First-principles data

Within HSE06 hybrid DFT, the (11-20) facet of trigonal In2AgAuNi (P3m1) (slab thickness = 6.6 Å) (remark: doubtful: it includes the strain energy of another functional's geometry) is found to have an E_surf of 0.86 J/m².

Sc3S4 (Cmmm) was studied in LAK, where its DOS near EF (about ±0.4 eV) equals 0.281 states/eV per atom.

Substitutional Br on the Se site (site 7 of 7) in trigonal ZrPt3TeSe7 (P3m1) (1 in every 21 substituted) was studied in r2SCAN+D3(BJ), where its DOS near EF (about ±0.4 eV) equals 0.281 states/eV per atom.

A (100) slab of Al2AuPtLa (slab thickness of about 9 Å, indexed in the ordered cell, Al atoms nearest the surface replaced with Mg) was studied in GGA-PBEsol, where its DOS near EF (about ±0.2 eV) equals 0.656 states/eV per atom.